DFT results

Task: estimate the PBEsol result for rock-salt strontium monotelluride.
Answer: hole effective mass (harmonic mean over directions) 0.327 m_e, G_VRH 21.78 GPa, polycrystalline Young's modulus (Hill) 54.30 GPa, C11 86.36 GPa and C12 10.36 GPa

Task: estimate the PBEsol result for ZB indium(III) phosphide.
Answer: hole effective mass (harmonic mean over directions) 0.110 m_e
In the lab, it shows a hole mass of 0.56 m_e (300 K).

Q: What does LAK give for CdPbSnSe₃ (space group P3m1, No. 156)?
A: The hole effective mass (harmonic mean over directions) is 0.653 m_e.

Task: estimate the PBEsol result for chalcopyrite GaAlAs2 (space group I-42d).
Answer: hole effective mass (harmonic mean over directions) 0.159 m_e, G_VRH 41.12 GPa, polycrystalline Young's modulus (Hill) 103.4 GPa, C11 108.6 GPa and C12 51.98 GPa

Task: estimate the revTPSS result for rock-salt magnesium sulphide.
Answer: hole effective mass (harmonic mean over directions) 0.501 m_e

Q: What does LDA give for zinc telluride (space group F4̄3m, No. 216) (-3.6% (001) biaxial strain)?
A: The hole effective mass (harmonic mean over directions) is 0.171 m_e.
Measurements on unstrained ZnTe (zincblende, F-43m) find a hole mass of 0.65 m_e (300 K).

Task: estimate the PBEsol result for wurtzite zinc(II) oxide (+2.4% (0001) biaxial strain).
Answer: hole effective mass (harmonic mean over directions) 0.398 m_e, G_VRH 40.80 GPa, polycrystalline Young's modulus (Hill) 110.9 GPa, C11 196.2 GPa and C12 113.3 GPa
In experiments on unstrained ZnO (P63mc), the hole mass is 0.59 m_e (overall value), the shear modulus is 45.6 GPa (ceramic, pore-free) and the C11 is 209.7 GPa (single crystal). In experiments on unstrained ZnO (hexagonal, P63mc), the C12 is 117.7 GPa. In experiments on unstrained ZnO (wurtzite, P63mc), the Young's modulus is 126 GPa (single crystal, average computed from measured stiffnesses).

Task: estimate the RPBE+SOC result for MgHgS₂ (space group P4̄m2, No. 115) (-3% axial strain in the [001] direction).
Answer: hole effective mass (harmonic mean over directions) 0.409 m_e

Task: estimate the PBE result for ScAlN₂ (space group P4/mmm, No. 123).
Answer: hole effective mass (harmonic mean over directions) 0.287 m_e

Task: estimate the LDA (VWN) result for GaBP₂ (space group P4̄m2, No. 115) (remark: doubtful: the gap is so narrow that the bands may be inverted).
Answer: hole effective mass (harmonic mean over directions) 0.238 m_e

Task: estimate the LDA result for Al₂PSb (space group P4̄m2, No. 115) (+1.5% axial strain in the [001] direction).
Answer: hole effective mass (harmonic mean over directions) 0.233 m_e, E_strained − E_unstrained 1.153 meV/atom and uniaxial stress σ (positive in tension) 1.054 GPa

Task: estimate the PBE result for ScGaN₂ (space group R3m, No. 160) (lattice fixed to that of ScInN₂).
Answer: hole effective mass (harmonic mean over directions) 0.800 m_e

Task: estimate the PBEsol result for SnSiO₄ (space group I4̄, No. 82) (remark: doubtful).
Answer: hole effective mass (harmonic mean over directions) 4.486 m_e

Task: estimate the LDA result for YScN₂ (space group P3m1, No. 156).
Answer: hole effective mass (harmonic mean over directions) 0.434 m_e

Task: estimate the PBEsol result for CdBeSSe (space group P3m1, No. 156).
Answer: hole effective mass (harmonic mean over directions) 0.352 m_e, G_VRH 25.32 GPa, polycrystalline Young's modulus (Hill) 66.98 GPa, C11 83.97 GPa and C12 43.64 GPa

Q: What does PBEsol give for ScInN₂ (space group P4̄m2, No. 115) (-0.5% (001) biaxial strain)?
A: The hole effective mass (harmonic mean over directions) is 1.081 m_e, the G_VRH is 43.60 GPa, the polycrystalline Young's modulus (Hill) is 118.8 GPa, the C11 is 235.2 GPa and the C12 is 75.89 GPa.